First-principles data

At the optB88-vdW//r2SCAN+rVV10 level, the reaction [C5H4N]H* + HfCl4 → [C5H4N]HfCl3* + HCl at a full inhibitor layer of pyridine (bound by pyridine → C5H4N* + H*; 2.0 per nm²) on native oxide of molybdenum, modeled as amorphous MoO3 with 4.1 OH per nm² (supercell area of 1.46 nm²) (remark: not checked against measurements; from a constrained structure, not a true saddle; its electronic state is in doubt; one patch of a glass that a learned potential made) shows an activation barrier (from the adsorbed state) of 2.05 eV. According to r2SCAN+rVV10, the reaction HfCl4 → HfCl3* + Cl* at a full inhibitor layer of 1,2-ethanedithiol (bound by ethanedithiol + OH* → C2H5S2* + H2O; 3.3 per nm²), less one molecule per cell, on amorphous HfO2 with 6.7 OH per nm² (1.19 nm² cell) (remark: one patch of a glass that a learned potential made; the inhibitors move aside, over an unknown barrier) has a Bader charge of the reacting O atom at the transition state of -1.28 e and a Bader charge of the reacting Cl atom at the transition state of -0.72 e. According to transition-state theory on HSE06-D3(BJ)//r2SCAN+rVV10, the reaction RuEt(CO)2* + H2 → RuH(CO)2* + C2H6 on amorphous Al2O3 with 7.2 OH per nm², carrying the product of O-H* + RuCpEt(CO)2 → O-RuEt(CO)2* + CpH (surface cell area 1.11 nm², p = 10 Pa) (remark: not checked against measurements; a higher saddle may lie on the way; one patch of a glass that a learned potential made; the precursor's own reaction is doubtful; the slab has a lower form) has a Arrhenius activation energy of the reaction from the adsorbed state (250 °C) of 0.48 eV, a log10 of the rate constant of the reaction from the adsorbed state in s⁻¹ (250 °C) of 5.2, a log10 of the reverse rate constant in s⁻¹ (250 °C) of 2.5 and a log10 of the reaction probability per collision (250 °C) of -7.4. At the transition-state theory on rev-vdW-DF2//r2SCAN+rVV10 level, the reaction O-H* + Hf(NMe2)4 → O-Hf(NMe2)3* + HNMe2 (Hf(NMe2)4 = tetrakis(dimethylamido)hafnium) at a full inhibitor layer of octylphosphonic acid (bound by OctPO3H2 + OH* → PC8H18O3* + H2O; 4.1 per nm²), less one molecule per cell, on amorphous SiO2 surface bearing 4.1 OH groups per nm² (surface cell area 1.45 nm², p = 10 Pa) (remark: not checked against measurements; an unconfirmed saddle; one patch of a glass that a learned potential made; the reference layer relaxed to a lower form; the slab has a lower form; with estimated vibrations) shows a log10 of the rate constant of the reaction from the adsorbed state in s⁻¹ (250 °C) of -1.2. According to rev-vdW-DF2//r2SCAN+rVV10, the reaction Ru(EtCp)(dmpd) → C14H19Ru* + H* (by C-H scission; Ru(EtCp)(dmpd) = (2,4-dimethylpentadienyl)(ethylcyclopentadienyl)ruthenium) at a full inhibitor layer of ethanol (bound by EtOH → C2H5O* + ½ H2; 5.7 per nm²) on clean ruthenium (0001) surface (supercell area of 1.57 nm²) (remark: not checked against measurements; an unconfirmed saddle; the inhibitors move aside, over an unknown barrier) has a transition-state energy (relative to the separated reactants) of 1.39 eV, an activation barrier (from the adsorbed state) of 1.91 eV and a shift of the transition-state energy by the inhibitor (inhibited less uninhibited surface, each at its best site) of 2.55 eV. According to optB88-vdW//r2SCAN+rVV10, the reaction Ru(EtCp)2 → Ru(EtCp)* + EtCp* (Ru(EtCp)2 = bis(ethylcyclopentadienyl)ruthenium) at a full inhibitor layer of aniline (bound by aniline → C6H6N* + ½ H2; 3.0 per nm²) on clean rhodium (111) surface (supercell area of 0.99 nm²) (remark: not checked against measurements; a product has no bond to the surface, and might desorb; its electronic state is in doubt; r2SCAN+rVV10's magnetism here may be an artefact; the inhibitors move aside, over an unknown barrier) has a reaction energy (from the separated reactants to the adsorbed products) of 1.21 eV. According to rev-vdW-DF2//r2SCAN+rVV10, the reaction N-H* + Hf(MeCp)2Me(OMe) → N-Hf(MeCp)2(OMe)* + CH4 (Hf(MeCp)2Me(OMe) = methoxo(methyl)bis(methylcyclopentadienyl)hafnium) on NH2/H-terminated Si(100)-(2×1) (one of each per dimer, all NH2 on the same side of the dimer row) (supercell area of 1.18 nm²) (remark: r2SCAN+rVV10 missed its lab check on barriers) has a transition-state energy (relative to the separated reactants) of 0.34 eV. According to transition-state theory on rev-vdW-DF2//r2SCAN+rVV10, tetrakis(dimethylamido)hafnium adsorbed on a full inhibitor layer of aniline (bound by aniline → C6H6N* + ½ H2; 3.5 per nm²), less one molecule per cell, on O-precovered W(110) (θ = 0.5 ML, threefold hollows, 2×1 structure) (surface cell area 1.70 nm², p = 10 Pa) (remark: not checked against measurements; with estimated vibrations) has a log10 of the equilibrium fractional coverage by the intact molecule, ignoring reactions (250 °C) of -7.5.